Simulation summary

formula & system & theory & remark & result \\
\hline
dissociation of adsorbed CH3NH into adsorbed CH2NH and an adsorbed H atom on Al-terminated γ-TiAl(110) & - & harmonic transition-state theory on optB88-vdW//rev-vdW-DF2 & the same calculation in rev-vdW-DF2 missed its lab check on barriers & log10 of the forward rate constant in s⁻¹ (200 °C) -1.3; log10 of the forward rate constant in s⁻¹ (300 °C) 1.1; log10 of the forward rate constant in s⁻¹ (400 °C) 2.9; log10 of the backward rate constant in s⁻¹ (300 °C, per site at unit coverages) 3.6 \\
surface reaction SiFI2* → SiI2* + F* on the Si-terminated PtSi(011) surface (axes b < a < c) & - & harmonic transition-state theory on RPBE//rev-vdW-DF2 & - & log10 of the forward rate constant in s⁻¹ (200 °C) 2.0; log10 of the forward rate constant in s⁻¹ (300 °C) 3.7; log10 of the forward rate constant in s⁻¹ (400 °C) 5.0; log10 of the backward rate constant in s⁻¹ (300 °C, per site at unit coverages) 2.1 \\
elementary step *H2 + *Cl → *HCl + *H on the Ni-terminated (100) surface of δ-phase Ni2Si (b < a < c setting) & - & harmonic transition-state theory on optB88-vdW//rev-vdW-DF2 & the same calculation in rev-vdW-DF2 missed its lab check on barriers; only an estimate, as no saddle converged & log10 of the forward rate constant in s⁻¹ (200 °C, per site at unit coverages) 1.8; log10 of the forward rate constant in s⁻¹ (300 °C, per site at unit coverages) 3.8; log10 of the forward rate constant in s⁻¹ (400 °C, per site at unit coverages) 5.1; log10 of the backward rate constant in s⁻¹ (300 °C, per site at unit coverages) 12.4 \\
reaction Si3H8* → SiH3SiH2* + SiH3* on Si-terminated tetragonal MoSi2(112) precovered with 12.1 O per nm² & supercell area of 1.24 nm² & harmonic transition-state theory on optB88-vdW//rev-vdW-DF2 & the same calculation in rev-vdW-DF2 missed its lab check on clean surfaces' barriers; the surface itself rearranges; the layer has a lower arrangement that the search missed; may include a further rebuilding of the surface; a lower path, on which other bonds change too, may exist; only an estimate, as no saddle converged & log10 of the forward rate constant in s⁻¹ (200 °C) -0.8; log10 of the forward rate constant in s⁻¹ (300 °C) 1.4; log10 of the forward rate constant in s⁻¹ (400 °C) 3.0; log10 of the backward rate constant in s⁻¹ (300 °C, per site at unit coverages) 5.3 \\
CH3F* dissociation to CH3* + F* at the (111) surface of iridium & - & harmonic transition-state theory on r²SCAN+rVV10//rev-vdW-DF2 & the same calculation in rev-vdW-DF2 missed its lab check on barriers; only an estimate, as no saddle converged & log10 of the forward rate constant in s⁻¹ (200 °C) 3.1; log10 of the forward rate constant in s⁻¹ (300 °C) 4.5; log10 of the forward rate constant in s⁻¹ (400 °C) 5.5; log10 of the backward rate constant in s⁻¹ (300 °C, per site at unit coverages) 0.4; log10 of the reaction probability per collision from the gas (300 °C) -7.0 \\
Mo(NH3)(CO)* → Mo(CO)* + NH3* on the Mo/N-terminated β-Mo2N(001) surface & - & harmonic transition-state theory on RPBE//rev-vdW-DF2 & - & log10 of the forward rate constant in s⁻¹ (200 °C) 0.4; log10 of the forward rate constant in s⁻¹ (300 °C) 2.5; log10 of the forward rate constant in s⁻¹ (400 °C) 4.0 \\
elementary step CH3C(O)CHCCH2* → CH3CCHCCH2* + O* at the Al/Sc-terminated (111) surface of Al3Sc & - & harmonic transition-state theory on r²SCAN+rVV10//rev-vdW-DF2 & the same calculation in rev-vdW-DF2 missed its lab check on barriers & log10 of the forward rate constant in s⁻¹ (200 °C) 5.3; log10 of the forward rate constant in s⁻¹ (300 °C) 6.5; log10 of the forward rate constant in s⁻¹ (400 °C) 7.3; log10 of the backward rate constant in s⁻¹ (300 °C, per site at unit coverages) -6.6; log10 of the reaction probability per collision from the gas (300 °C) 0.0 \\
elementary step SiCl2I* → SiClI* + Cl* on the Si-terminated (210) surface of HfSi (cell with b < c < a) & - & harmonic transition-state theory on RPBE//rev-vdW-DF2 & - & log10 of the forward rate constant in s⁻¹ (200 °C) 11.9; log10 of the forward rate constant in s⁻¹ (300 °C) 12.1; log10 of the forward rate constant in s⁻¹ (400 °C) 12.2; log10 of the backward rate constant in s⁻¹ (300 °C, per site at unit coverages) 8.8 \\